Computed values

## PtNiSi (space group P3m1)
revTPSS results
D(E) averaged from about 0.2 eV below to about 0.2 eV above EF: 0.396 states/eV per atom

## IrCo5 (space group Amm2)
DFT-PBE results
remark: doubtful
D(E) averaged from about 0.2 eV below to about 0.2 eV above EF: 1.095 states/eV per atom

## WHfS3Te (space group P3m1), under 2 GPa
DFT (LDA) results
D(E) averaged from about 0.2 eV below to about 0.2 eV above EF: 0.414 states/eV per atom

## CaPtCdSn (space group Amm2), +3% equibiaxial strain in (010)
DFT-PBEsol results
D(E) averaged from about 0.2 eV below to about 0.2 eV above EF: 0.401 states/eV per atom
energy relative to the unstrained structure: 11.61 meV per atom
avg. in-plane stress (+ = tension): 2.650 GPa

## RhCo2 (space group C2/m)
DFT-PBEsol results
D(E) averaged from about 0.2 eV below to about 0.2 eV above EF: 1.473 states/eV per atom
spin polarisation in the vicinity of the Fermi level: -17.33 %
largest on-site spin moment: 1.706 μ_B

## KFe2BiAs (space group I4mm), +0.75% equibiaxial strain in (100)
DFT-PBEsol results
D(E) averaged from about 0.2 eV below to about 0.2 eV above EF: 0.511 states/eV per atom
spin polarisation in the vicinity of the Fermi level: 18.20 %
largest on-site spin moment: 1.906 μ_B
energy relative to the unstrained structure: -0.282 meV per atom
avg. in-plane stress (+ = tension): -0.371 GPa

## B3AlN2Sb2 (space group P3m1)
DFT-PBEsol results
D(E) averaged from about 0.2 eV below to about 0.2 eV above EF: 0.204 states/eV per atom

## niobium(IV) selenide (NbSe2), isolated sheet, in-plane uniaxial ε = +2.4%, ⊥ shortest lattice translation, other dimensions kept constant
GFN1-xTB (tight binding) results
D(E) averaged from about 0.2 eV below to about 0.2 eV above EF: 1.603 states/eV per atom
energy relative to the unstrained structure: 2.295 meV per atom
in-plane uniaxial stress (+ tensile, − compressive): 0.886 N/m